Q: What does r2SCAN on r2SCAN+rVV10 geometries give for a vacancy of oxygen at the 180-degree domain wall on (010) in polar orthorhombic (Pca21) HfO2 (with the tetragonal pattern kept and the polar layers in register, at -2% biaxial strain across the polar axis, charge +2, defect at (0.25, 0.75, 0.25) of the non-polar parent's cell, 3-fold O site, one defect per 52 Å² of wall) (remark: not checked against measurements; the two domains differ here, though by symmetry they shouldn't; the periodic cell distorts the wall's potential step; the wall slides freely from some places; the wall is held partway through a step, so it depends on the defects' spacing; uncorrected for its images' field, which can attract the wall)?
A: The trapping energy of the defect at the domain wall, positive if attractive is 0.690 eV.